GGA-PBEsol predicts that CHf4N3 (R-3m) (wavelength: 800, thickness: 10) has a CIE b* of 46, a chroma √(a*² + b*²) of 46, a fraction of incident solar radiation absorbed by a flat surface of 23 %, a visible light transmission (VLT) at 10 nm film thickness of 71 %, a spectral width of the hyperbolic region of 0.00 eV and a difference in %R between polarizations (λ = 800 nm) of 2 points.